an isolated Au adatom at the B-type step (triangular microfacet) on Pd(111) was studied in PBEsol (remark: the program warned about an electronic state), where its adatom energy at the step bottom relative to the terrace equals -0.732 eV.